Calculations on a single fluorine solute atom on a substitutional site 1.4 Å below the (100) surface of molybdenum (F shifts off the site during geometry optimization) with RPBE on rescaled rev-vdW-DF2 geometries (remark: the same calculation in rev-vdW-DF2 missed its lab check on pure metals; metastable, as a structure with a displaced host atom lies over 1 eV lower) yield a substitution energy (F taken from gaseous HF minus ½ H2, Mo returned to solid Mo) of 3.83 eV and a segregation energy (from the like site 4.6 Å deep, negative if this site is favored) of -0.59 eV.